Q: What does rev-vdW-DF2 give for NiCl2 adsorbed on Ni/Si-terminated NiSi(111) precovered with 3.5 N(CH3)2 per nm² (1.16 nm² cell) (remark: this method missed its lab check on clean surfaces; the layer rearranges into a higher form than its reference, and a lower one may exist; it may split as it lands)?
A: The adsorption energy (negative if bound) is -3.37 eV and the change in adsorption energy from the clean surface (positive if weaker) is 0.77 eV.

Task: estimate the RPBE-D3//r2SCAN+rVV10 result for Mo(CO)6 adsorbed on the clean β-Si3N4(0001) surface (coverage 0.67 per nm², intact) (remark: not checked against measurements; the surface is metastable, as it has a lower form; at best metastable, as a reacted form is lower in r2SCAN+rVV10).
Answer: adsorption energy (negative if bound) -3.95 eV

Task: estimate the RPBE//rev-vdW-DF2 result for SiHI3 adsorbed on CoSi2(110) exposing both Co and Si atoms (remark: the same calculation in rev-vdW-DF2 missed its lab check; some starts fell apart, so it may be short-lived).
Answer: adsorption energy (negative if bound) 0.19 eV and formation energy (against HI(g), SiH4(g) and H2(g)) -1.62 eV

Task: estimate the RPBE-D3//r2SCAN+rVV10 result for adsorbed O3 on a bare monoclinic ZrO2 (001) surface (coverage 0.93 per nm², intact) (remark: the surface is metastable, as it has a lower form; at best metastable, as a reacted form is lower in r2SCAN+rVV10; a bond of the surface opens).
Answer: adsorption energy (negative if bound) -0.79 eV

Q: What does optB88-vdW//rev-vdW-DF2 give for MoO2Br2 adsorbed on Mo(321) precovered with 10.8 O per nm² (1.11 nm² cell) (remark: the same calculation in rev-vdW-DF2 missed its lab check on clean surfaces; the layer rearranges into a higher form than its reference, and a lower one may exist)?
A: The adsorption energy (negative if bound) is -3.38 eV.

Q: What does rev-vdW-DF2 give for SiH(NMe2)3 adsorbed on bare Cu(100) (coverage 0.99 per nm², intact) (remark: the same calculation in r2SCAN+rVV10 missed its lab check)?
A: The adsorption energy (negative if bound) is -1.00 eV.

Task: estimate the RPBE-D3//r2SCAN+rVV10 result for Ti(OMe)4 adsorbed on bare monoclinic HfO2(-111) (coverage 0.76 per nm², intact) (remark: not checked against measurements; counts from the monomer, though the vapour can be largely dimers).
Answer: adsorption energy (negative if bound) -2.67 eV

Task: estimate the optB88-vdW//rev-vdW-DF2 result for Cu(hfac)(cod) adsorbed on Al-terminated θ-CuAl2(001) precovered with 3.8 C2H5 per nm² (1.83 nm² cell, cod: 1,5-cyclooctadiene, hfac: hexafluoroacetylacetonate) (remark: the same calculation in rev-vdW-DF2 missed its lab check on clean surfaces; the layer rearranges into a higher form than its reference, and a lower one may exist; an adsorbed state may be short-lived; it may split as it lands).
Answer: adsorption energy (negative if bound) -2.71 eV

Task: estimate the optB88-vdW//rev-vdW-DF2 result for CH3(ads) on (Al,Rh)-terminated RhAl(110) with P preadsorbed at 5.9 nm⁻² (1.01 nm² cell) (remark: the same calculation in rev-vdW-DF2 missed its lab check on clean surfaces).
Answer: adsorption energy (negative if bound) -2.52 eV and change in adsorption energy from the clean surface (positive if weaker) -0.69 eV

Q: What does RPBE//rev-vdW-DF2 give for SiH4 adsorbed on Ru(10-15) precovered with 1.8 acac per nm² (1.69 nm² cell, acac: acetylacetonate) (remark: the same calculation in rev-vdW-DF2 missed its lab check on clean surfaces; an adsorbed state may be short-lived; it may split as it lands)?
A: The adsorption energy (negative if bound) is -2.03 eV.

Task: estimate the r2SCAN+rVV10//rev-vdW-DF2 result for Si2Cl6 adsorbed on the Si-precovered (13.7 nm⁻²), Co/Si-terminated (100) surface of CoSi (1.17 nm² cell) (remark: the same calculation in rev-vdW-DF2 missed its lab check on clean surfaces; the slab's lower magnetic state isn't used).
Answer: adsorption energy (negative if bound) -0.62 eV

Q: What does optB88-vdW//rev-vdW-DF2 give for Ir(EtCp)(cod) adsorbed on Ir(211) precovered with 1.1 (EtCp) per nm² (1.82 nm² cell, cod: 1,5-cyclooctadiene) (remark: the same calculation in rev-vdW-DF2 missed its lab check on clean surfaces; the layer rearranges into a higher form than its reference, and a lower one may exist; an adsorbate's ring lies on the surface, and has nearly left its metal; the search may have missed a lower arrangement of the layer)?
A: The adsorption energy (negative if bound) is -3.56 eV and the change in adsorption energy from the clean surface (positive if weaker) is 0.60 eV.

Task: estimate the HSE06-D3//r2SCAN+rVV10 result for CH4 adsorbed on α-cristobalite SiO2(101) with 4.9 OCH3 per nm² (coverage 0.61 per nm², intact) (remark: not checked against measurements).
Answer: adsorption energy (negative if bound) -0.14 eV

Q: What does rev-vdW-DF2 give for octafluorocyclobutane adsorbed on bare Ni(111) (coverage 1.20 per nm², intact) (remark: the same calculation in r2SCAN+rVV10 missed its lab check)?
A: The adsorption energy (negative if bound) is -0.28 eV.

Q: What does RPBE//rev-vdW-DF2 give for adsorbed C6H6 on tetragonal WSi2(112) (Si termination, Si precoverage 14.5 nm⁻²) (1.24 nm² cell) (remark: the same calculation in rev-vdW-DF2 missed its lab check on clean surfaces; the layer rearranges into a lower form than its reference; an adsorbed state may be short-lived; the search may have missed a lower arrangement of the layer)?
A: The adsorption energy (negative if bound) is 0.14 eV and the change in adsorption energy from the clean surface (positive if weaker) is 0.02 eV.

Q: What does rev-vdW-DF2 give for SiH3N(CH3)2* on NbSi2(10-12) (Si-terminated) with 6.5 Br per nm² pre-adsorbed (1.53 nm² cell) (remark: this method missed its lab check on clean surfaces; the surface itself rearranges)?
A: The adsorption energy (negative if bound) is -0.41 eV.

Q: What does r2SCAN+rVV10//rev-vdW-DF2 give for CH3 adsorbate on RuAl(100) (Al termination) precovered with acetylacetonate at 2.5 nm⁻² (1.61 nm² cell, acac: acetylacetonate) (remark: the same calculation in rev-vdW-DF2 missed its lab check on clean surfaces)?
A: The adsorption energy (negative if bound) is -2.11 eV.

Task: estimate the optB88-vdW//rev-vdW-DF2 result for Al(CH3CH(CH2)CH3)3 adsorbed on Al/Ni-terminated NiAl(110) precovered with 2.4 Me-amd per nm² (1.64 nm² cell, Me-amd: N,N'-dimethylacetamidinate) (remark: the same calculation in rev-vdW-DF2 missed its lab check on clean surfaces; it may split as it lands).
Answer: adsorption energy (negative if bound) -1.12 eV

Task: estimate the r2SCAN+rVV10//rev-vdW-DF2 result for cyclo[C(CHCH3)CHCHCHCH] adsorbed on Ru/Si-terminated CsCl-type RuSi(110) precovered with 12.3 Si per nm² (0.97 nm² cell) (remark: the same calculation in rev-vdW-DF2 missed its lab check on clean surfaces).
Answer: adsorption energy (negative if bound) -1.79 eV